First-principles data

With PBEsol, we obtain for one Ru adatom on 0.25 ML Cl/Ir(111) (remark: the adatom is metastable, as it's lower once it enters or rearranges the surface; the added element's arrangement is assumed) a shortest adatom–Cl bond length at the global-minimum site of 2.25 angstrom, a zad − z_top(clean) at the lowest-energy site of -0.03 angstrom, a Bader charge q in the most favorable site of 0.54 e and an adatom local spin magnetic moment, magnitude, by Hirshfeld analysis at the energetically most favorable site of 0.00 μB.